Computed values

crystal  symmetry  theory  remark  direct absorption onset at α = 1 μm⁻¹ [eV]  theoretical excess of the optical onset over the energy gap [eV]  direct absorption onset at α = 10 μm⁻¹ [eV]  α$_{dir}$(589 nm) [per μm]  ideal PCE at 0.5 μm absorber thickness (direct transitions only) [%]
C$_{20}$H$_{24}$BrNO$_3$  P1  r2SCAN+rVV10 shifted to the HSE06 gap  -  3.95  0.18  4.17  0.00  0.0
Pb$_2$(HF$_2$)(PF$_6$)F$_2$  P$\bar{1}$  r2SCAN shifted to the HSE06 gap + spin-orbit coupling  -  6.43  0.15  6.47  0.00  0.0
CaNi(SO$_4$)$_2$  C2/m  r2SCAN+U shifted to the HSE06 gap  -  5.73  0.10  6.39  0.00  0.0
Mg(NH$_3$)(H$_5$BN)$_2$  P2$_1$/c  r2SCAN+rVV10 shifted to the HSE06 gap  -  6.73  0.14  7.66  0.00  0.0
YVO3  C2/c  r2SCAN+U shifted to the HSE06 gap  -  2.89  0.05  3.18  0.00  5.6
CsCdAuSe$_2$  Cmme  r2SCAN+rVV10 shifted to the HSE06 gap  -  3.19  0.46  3.59  0.00  2.4
Pb2As3O6Br  P21/m  r2SCAN shifted to the HSE06 gap  -  4.50  0.13  4.97  0.00  0.0
Cs2OsO2Cl4  I4/mmm  r2SCAN+rVV10 shifted to the HSE06 gap  -  4.47  1.37  4.65  0.00  0.2
BaCa2VF8  P2/m  r2SCAN+U shifted to the HSE06 gap  -  4.87  1.25  9.22  0.00  0.0
Zn$_2$(O$_2$)F$_4$  C2/m  r2SCAN+rVV10 shifted to the HSE06 gap  -  4.86  0.15  5.15  0.00  0.0
Ba4Se3S  Pmmm  r2SCAN+rVV10 shifted to the HSE06 gap  -  3.03  0.18  3.31  0.00  4.1
C$_4$H$_8$N$_2$NiO$_6$  P2$_1$/c  r2SCAN+U+rVV10 shifted to the HSE06 gap  -  5.71  0.06  6.54  0.00  0.0
AlTaO4  Cmmm  r2SCAN shifted to the HSE06 gap  -  4.22  0.73  5.72  0.00  0.1
C$_4$H$_4$N$_4$O  P2$_1$/c  r2SCAN+rVV10 shifted to the HSE06 gap  -  4.84  0.07  6.08  0.00  0.0
CsNO$_3$  Pmmn  r2SCAN shifted to the HSE06 gap  -  6.48  1.25  6.55  0.00  0.0
Rb6Si10O23  P-62m  r2SCAN shifted to the HSE06 gap  -  6.16  0.40  8.27  0.00  0.0
Y$_2$MgS$_4$  Pnma  r2SCAN shifted to the HSE06 gap  -  3.97  0.46  4.33  0.00  0.2
Cs$_3$TlCo$_2$Br$_8$  P$\bar{3}$m1  r2SCAN+U+rVV10 shifted to the HSE06 gap  -  3.80  0.03  3.87  0.00  0.3
RbCuCdO$_2$  P2/c  r2SCAN shifted to the HSE06 gap  -  3.25  0.49  4.34  0.00  2.4
Sr$_2$FeInO$_5$  Cmc2$_1$  r2SCAN+U shifted to the HSE06 gap  -  4.32  0.15  4.55  0.00  0.0
C$_5$H$_5$Br$_5$  P2$_1$/c  r2SCAN+rVV10 shifted to the HSE06 gap  -  4.95  0.10  5.23  0.00  0.0
GaTa2F11  Ibam  r2SCAN shifted to the HSE06 gap  -  4.64  0.13  4.87  0.00  0.0
C$_8$H$_8$Br$_2$N$_2$O$_3$  Cc  r2SCAN+rVV10 shifted to the HSE06 gap  -  3.91  0.04  5.81  0.00  0.1
C$_6$H$_{17}$AsN$_2$O$_5$  P$\bar{1}$  r2SCAN+rVV10 shifted to the HSE06 gap  -  6.00  0.41  7.26  0.00  0.0
HfNF  R$\bar{3}$m  r2SCAN shifted to the HSE06 gap  -  3.81  0.17  5.08  0.00  0.5
Li$_4$TbY$_3$S$_8$  R$\bar{3}$m  r2SCAN shifted to the HSE06 gap  4f levels left out  3.86  0.98  3.92  0.00  0.2
Li$_2$SiSeS$_2$  Cmc2$_1$  r2SCAN shifted to the HSE06 gap  -  4.18  0.22  4.69  0.00  0.0
LiPbYF6  P-31c  r2SCAN shifted to the HSE06 gap  -  6.85  0.06  7.02  0.00  0.0
KCrO$_3$Cl  P2$_1$/c  r2SCAN shifted to the HSE06 gap  -  4.36  0.00  4.41  0.00  0.0
PbVO$_2$(PO$_4$)  P2$_1$/c  r2SCAN shifted to the HSE06 gap  -  3.74  0.09  3.97  0.00  0.5
wurtz-kesterite Li$_2$ZnGeSe$_4$  -  r2SCAN shifted to the HSE06 gap  -  3.01  0.14  3.29  0.00  4.4
SrNbO2N  P4mm  r2SCAN shifted to the HSE06 gap  -  3.62  0.62  4.92  0.00  0.6